Simulation summary

Compound; Space group; Case; Functional; Remark; Surface energy [J/m2]
tetragonal ScAgTe2 (101) surface; P-42_1m, No. 113; 15.1 Å thick; PBEsol; -; 0.52
TiPt8; I4/mmm; (100) surface, 12.4 Å film; PET-OMAD-S (machine-learned potential); -; 2.36
Ca2ZnGa6; C2/m; (110) surface, 10.1 Å film; HSE06; doubtful: it includes the strain energy of another functional's geometry; 0.83
tetragonal Nb5CrMn4 (110) surface; P4/mmm, No. 123; 8.6 Å thick; AM05; doubtful: it includes the strain energy of another functional's geometry; 3.08
tetragonal CaRuCoSi2 (100) surface; I-4m2, No. 119; 6.0 Å thick; WC; doubtful: it includes the strain energy of another functional's geometry; 2.15
tetragonal CaSc4Zn5 (101) surface; P4/mmm, No. 123; 9.9 Å thick; HSE06; doubtful: it includes the strain energy of another functional's geometry; 1.40
trigonal AcCuTeO6 (11-20) surface; P312, No. 149; 10.4 Å thick; BEEF-vdW; doubtful: it includes the strain energy of another functional's geometry; 1.04
monoclinic Ti4TaRu (010) surface; C2/m, No. 12; 8.9 Å thick; r2SCAN+D3(BJ)+SOC; doubtful: it includes the strain energy of another functional's geometry; 2.62
tetragonal Fe5Co3Pt2 (101) surface; P4/mmm, No. 123; 10.8 Å thick; HISS; doubtful: it includes the strain energy of another functional's geometry; 2.24
YPdBi2; P4/nmm; (100) surface, 9.2 Å film; r²SCAN; -; 0.74
monoclinic Sc3Ag2Ga4 (010) surface; C2/m, No. 12; 8.8 Å thick; SevenNet-l3i5 (machine-learned potential); -; 1.05
tetragonal HfTi2Al2 (100) surface; P4/mbm, No. 127; 3.7 Å thick; HSE06; doubtful: it includes the strain energy of another functional's geometry; 2.16
tetragonal MgHfZrZn (110) surface; P4mm, No. 99; 4.4 Å thick; r²SCAN; -; 1.46
tetragonal Ti2Pd2In (100) surface; P4/mbm, No. 127; 3.7 Å thick; r2SCAN+SOC; -; 1.66
WMoCr; P3m1; (11-20) surface, 6.5 Å film; HSEsol+SOC; doubtful: it includes the strain energy of another functional's geometry; 3.85
Fe5Ni6Cu; Cmmm; (010) surface, 5.3 Å film; EAM (force field); -; 1.75
RhIr2Te6; C2/m; (110) surface, 7.9 Å film; WC; doubtful: it includes the strain energy of another functional's geometry; 1.12
rhombohedral Rh3Sn4 (10-11) surface; R-3m, No. 166; 10.5 Å thick; SevenNet-l3i5 (machine-learned potential); -; 0.63
Mn5Si; P4/mmm; (110) surface, 5.8 Å film; r²SCAN; doubtful; 1.28
monoclinic Sn6S2SeTe3 (010) surface; C2/m, No. 12; 12.9 Å thick; LDA; doubtful: it includes the strain energy of another functional's geometry; 0.45
orthorhombic NbRu4CuAl4 (010) surface; Amm2, No. 38; 4.2 Å thick; r²SCAN; -; 2.30
tetragonal SrRuSi3 (100) surface; I4mm, No. 107; 4.2 Å thick; r²SCAN; -; 1.12
monoclinic Zr2Ti3Ge4 (100) surface; P2_1/c, No. 14; 13.0 Å thick; PBEsol; -; 1.90
tetragonal Ba2Fe2OSe2F2 (100) surface; I4/mmm, No. 139; 8.2 Å thick; r²SCAN; -; 0.71
Zr6CuTe2; P-62m; (10-10) surface, 6.6 Å film; PET-OMat-S (machine-learned potential); -; 1.07
monoclinic MgAl2GeO6 (010) surface; C2/c, No. 15; 10.2 Å thick; PBEsol; -; 1.47
Rh4InSn6; I-42m; (100) surface, 10.3 Å film; PET-MAD-S 1.6 (machine-learned potential); -; 1.38
tetragonal PtAg3 (100) surface; I4/mmm, No. 139; 4.0 Å thick; EAM (force field); -; 1.26
Ru2PtAl3; Cmmm; (010) surface, 12.6 Å film; r2SCAN+D3(BJ); -; 2.98
SrMgPd2; R-3m; (11-20) surface, 4.5 Å film; vdW-DF-C09; -; 1.19
tetragonal TiTa4Mo5 (110) surface; P4/mmm, No. 123; 9.0 Å thick; EAM (force field); -; 2.07
orthorhombic AgPSe (100) surface; Pnma, No. 62; 18.4 Å thick; HSE06; doubtful: it includes the strain energy of another functional's geometry; 0.15